At the rev-vdW-DF2 level, the band of the symmetric B-Cl stretch of Cl bonded to B (mixed with the Si-B stretch of B bonded to two Cl and Si; motion of the slab's own bonds; the lower in wavenumber of 2 such; one mode per cell) at the reacting site after the step Si-H* + BCl3 → Si-BCl2* + HCl on Si(100)-(2×1), with one H on each dimer atom (1.2 nm² cell) (remark: the product may have lower forms) shows a mean length of the stretching bonds of 1.758 Å.
At the GGA-PBEsol level, the band of the Mo-C stretch of CH2 bonded to C and Mo (one mode per cell) at the reacting site after the step O-MoCl4* + BEt3 → O-MoEtCl3* + BEt2Cl (earlier: MoCl5 binds at O-H and loses Cl as HCl) on α-cristobalite SiO$_{2}$(101) surface with 4.9 single silanol groups per nm² (in-plane cell area of 1.6 nm²) (remark: the product may have lower forms) shows a mean length of the stretching bonds of 2.122 Å.
At the rev-vdW-DF2 level, the band of the antisymmetric C-H stretch of CH3 bonded to N (the higher in wavenumber of 2 such; 3 modes per cell) at the reacting site after the step C-H* + Hf(NMe2)4 → C-Hf(NMe2)3* + HNMe2 on hydrogen-terminated diamond (111) surface with one H on each surface C (in-plane cell area of 0.9 nm²) (remark: the product may have lower forms) shows a mean length of the stretching bonds of 1.104 Å.
At the rev-vdW-DF2 level, the band of the symmetric C-H stretch of CH3 bonded to two Zn (one mode per cell) at the reacting site after the step AlMe2* → AlMe* + Me* (earlier: AlMe3 monomer dissociates at its bond to Me) on bare amorphous InGaZnO4 (1.2 nm² cell) (remark: one small patch, and a learned potential made the glass; the product may have lower forms) shows a mean length of the stretching bonds of 1.106 Å.
According to GGA-PBEsol, the band of the symmetric Si-C stretch of CH3 bonded to Si (one mode per cell) at the reacting site before the step O-SiMe3* + Al2Me6 → O-Al2Me5* + SiMe4 (earlier: SiMe3(NMe2) binds at O-H and loses NMe2 as HNMe2) on hydroxylated α-Al$_{2}$O$_{3}$(0001) surface with 15.3 bridging OH groups per nm² (in-plane cell area of 1.4 nm²) has a mean length of the stretching bonds of 1.887 Å.
According to GGA-PBEsol, the band of the symmetric Mo-N stretch of N bonded to C and three Mo (mixed with the motion of the slab's own bonds; one mode per cell) at the reacting site after the step NMe2* → NMe* + CH3* (earlier: NMe2 is adsorbed alone) on bare Mo(110) surface (in-plane cell area of 1.1 nm²) (remark: the product may have lower forms) has a mean length of the stretching bonds of 2.094 Å.
At the GGA-PBEsol level, the band of the Hf-O stretch of OH bonded to two Hf (mixed with the Hf-Cl stretch of Cl bonded to Hf; the lower in wavenumber of 2 such; one mode per cell) at the reacting site after the step O-HfCl3* + H2O → O-HfCl2(OH)* + HCl (earlier: HfCl4 binds at O-H and loses Cl as HCl) on amorphous HfO2 with 6.7 OH per nm² (1.2 nm² cell) (remark: one small patch, and a learned potential made the glass; the product may have lower forms) shows a mean length of the stretching bonds of 2.269 Å.
At the HSE06-D3(BJ) level, the band of the O-H stretch of weakly hydrogen-bonded OH bonded to Al (4 modes per cell) at the reacting site before the step O-H* + HfCl4 → O-HfCl3* + HCl on (10-10) face of AlN whose topmost Al atoms each carry one OH and whose topmost N atoms each carry one H (in-plane cell area of 0.9 nm²) shows a mean length of the stretching bonds of 0.961 Å.
At the GGA-PBEsol level, the band of the Ge-H stretch of GeH bonded to Ge and two Si (one mode per cell) at the reacting site before the step O-H* + SiMe3(NMe2) → O-SiMe3* + HNMe2 on Si$_{0.5}$Ge$_{0.5}$(100) dimer row with OH on Si and H on Ge in every dimer, alternating side to side (in-plane cell area of 1.2 nm²) (remark: one random arrangement of the alloy) shows a mean length of the stretching bonds of 1.553 Å.
According to GGA-PBEsol, the band of the N-H stretch of hydrogen-bonded NH bonded to two Si (one mode per cell) at the reacting site after the step N-HfCl(NH2)2* + NH3 → N-Hf(NH2)3* + HCl (earlier: HfCl4 binds at N-H and loses Cl as HCl, then NH3 replaces the grafted group's Cl with NH2, releasing HCl (twice)) on β-Si$_{3}$N$_{4}$(0001) (NH$_{2}$: 6.0 nm⁻², NH: 6.0 nm⁻²) (in-plane cell area of 1.5 nm²) (remark: the product may have lower forms) has a mean length of the stretching bonds of 1.049 Å.
According to r2SCAN+rVV10, the band of the Ru-O stretch of O bonded to C and Ru (2 modes per cell) at the reacting site after the step Cu(acac)2 → Cu(acac)* + acac* on bare Ru(0001) surface (in-plane cell area of 1.0 nm²) (remark: the product may have lower forms) has a mean length of the stretching bonds of 2.083 Å, a Cartesian force constant between the bond's two atoms (along the bond) of 7.9 eV/Å² and a share of the named motion in the band of 38 %.
At the GGA-PBEsol level, the band of the symmetric N-H stretch of NH2 bonded to two Rh (2 modes per cell) at the reacting site after the step N2H4 → NH2* + NH2* (N2H4 dissociates at its N-N bond) on bare Rh(111) (1.0 nm² cell) (remark: the product may have lower forms) shows a mean length of the stretching bonds of 1.027 Å.
According to rev-vdW-DF2, the band of the Ir-O stretch of O bonded to C and Ir (one mode per cell) at the reacting site before the step OMe* + H* → MeOH (earlier: MeOH dissociates at a bond to H) on bare Ir(111) surface (in-plane cell area of 1.0 nm²) has a mean length of the stretching bonds of 1.978 Å.
According to GGA-PBEsol, the band of the Mo-O stretch of O bonded to Mo and two W (mixed with the symmetric W-O stretch of O bonded to Mo and two W; one mode per cell) at the reacting site after the step MoO2Cl2 → MoO2Cl* + Cl* on bare W(110) surface (in-plane cell area of 1.1 nm²) (remark: the product may have lower forms) has a mean length of the stretching bonds of 1.950 Å.
According to rev-vdW-DF2, the band of the symmetric Mo-O stretch of O bonded to La and Mo (one mode per cell) at the reacting site after the step MoO2Cl2 → MoO2Cl* + Cl* on bare La$_{2}$O$_{3}$(0001) in its hexagonal phase (in-plane cell area of 1.2 nm²) (remark: the product may have lower forms) has a mean length of the stretching bonds of 1.772 Å.